Crystal, Symmetry, System, Theory, Remark, Result
Pd2Al3, P-3m1, "free-standing 0.63 nm thick (11-20) film, 3 atomic layers, 300 K, current along [0001], by projection on atomic spheres", r2SCAN, -, proportion of the total ballistic conductance G_bal on the Al and Pd atoms of plane 1 from the top 34.3 %; proportion of the total ballistic conductance G_bal on the Al and Pd atoms of plane 2 from the top 31.4 %
vanadium disilicide, "P6222, #180", "freestanding 2.32 nm (0001) film, 11-layer slab at 300 K, current in the [11-20] direction, from site projections within atomic spheres", r2SCAN, "magnetic here, unlike the bulk, perhaps spuriously", proportion of the total ballistic conductance G_bal on the V and Si atoms of plane 7 from the top 9.6 %; proportion of the total ballistic conductance G_bal on the V and Si atoms of plane 8 from the top 11.0 %; proportion of the total ballistic conductance G_bal on the V and Si atoms of plane 9 from the top 10.2 %; proportion of the total ballistic conductance G_bal on the V and Si atoms of plane 10 from the top 6.9 %; proportion of the total ballistic conductance G_bal on the V and Si atoms of plane 11 from the top 7.2 %
nickel monosilicide, "Pnma, #62", "freestanding 1.11 nm (001) film, conduction along [010] at 300 K, partitioned by atomic-sphere projection weights, slab of 16 atomic layers cleaved to leave Si 0.59 Å above the underlying Ni plane on each face, ordered array of 5.9 Cl adatoms per nm² on the upper face", r2SCAN, -, "layer-resolved ballistic conductance fraction (layer 6 from the top, Ni plane) 8.7 %; layer-resolved ballistic conductance fraction (layer 7 from the top, Ni plane) 8.8 %; layer-resolved ballistic conductance fraction (layer 8 from the top, Si plane) 2.2 %; layer-resolved ballistic conductance fraction (layer 9 from the top, Si plane) 2.0 %; layer-resolved ballistic conductance fraction (layer 10 from the top, Ni plane) 9.4 %; layer-resolved ballistic conductance fraction (layer 11 from the top, Ni plane) 9.0 %"
tungsten carbide, "P-6m2, #187", "freestanding 3.03 nm (10-10) film, 24 at. layers, dissimilar faces, top C-term., T = 300 K, I ∥ [0001], atomic-sphere-projected", r2SCAN, "magnetic here, unlike the bulk, perhaps spuriously; functionals differ widely on its moments; another spin state competes", "layer-resolved ballistic conductance fraction (layer 7 from the top, C plane) 0.8 %; layer-resolved ballistic conductance fraction (layer 8 from the top, W plane) 4.3 %; layer-resolved ballistic conductance fraction (layer 9 from the top, C plane) 0.7 %; layer-resolved ballistic conductance fraction (layer 10 from the top, W plane) 4.2 %; layer-resolved ballistic conductance fraction (layer 11 from the top, C plane) 0.7 %; layer-resolved ballistic conductance fraction (layer 12 from the top, W plane) 4.4 %"
CuAl2, I4/mcm, "free-standing 1.1 nm thick (100) film, 11 atomic layers, both faces Al-terminated and cut 1.09 Å above the next Al layer, with 3.5 O atoms/nm² adsorbed in an ordered layer on the top face, 300 K, current along [001], by projection on atomic spheres", r2SCAN, partly reconstructed from the ideal cut, "ballistic conductance fraction on the O adatoms 2.3 %; layer-resolved ballistic conductance fraction (layer 1 from the top, Al plane) 3.7 %; layer-resolved ballistic conductance fraction (layer 2 from the top, Al plane) 3.8 %; layer-resolved ballistic conductance fraction (layer 3 from the top, Cu plane) 16.5 %; layer-resolved ballistic conductance fraction (layer 4 from the top, Al plane) 6.3 %; layer-resolved ballistic conductance fraction (layer 5 from the top, Al plane) 7.8 %"
titanium disilicide, "Fddd, #70", "freestanding 1.24 nm (010) film, axes labelled so that a is shortest and c longest, 18-layer slab, both surfaces Si-terminated, cut plane 0.72 Å above the next Ti layer, 4.9 H atoms/nm² in an ordered overlayer on the upper surface, T = 300 K, transport along [100], atomic-sphere projection", r2SCAN, -, "layer-resolved ballistic conductance fraction (layer 18 from the top, Si plane) 2.5 %"
diplatinum silicide, "I4/mmm, #139", "freestanding 1.22 nm (112) film, 6-layer slab at 300 K, current in the [11-1] direction, from site projections within atomic spheres", r2SCAN, -, proportion of the total ballistic conductance G_bal on the Pt and Si atoms of plane 1 from the top 20.2 %; proportion of the total ballistic conductance G_bal on the Pt and Si atoms of plane 2 from the top 14.9 %; proportion of the total ballistic conductance G_bal on the Pt and Si atoms of plane 3 from the top 14.8 %
tantalum nitride, "Fm-3m, #225", "freestanding 1.09 nm (110) film, 7-layer slab at 300 K, current in the [1-10] direction, from site projections within atomic spheres", r2SCAN, "magnetic here, unlike the bulk, perhaps spuriously", proportion of the total ballistic conductance G_bal on the Ta and N atoms of plane 1 from the top 17.7 %; proportion of the total ballistic conductance G_bal on the Ta and N atoms of plane 2 from the top 12.4 %; proportion of the total ballistic conductance G_bal on the Ta and N atoms of plane 3 from the top 12.2 %; proportion of the total ballistic conductance G_bal on the Ta and N atoms of plane 4 from the top 15.3 %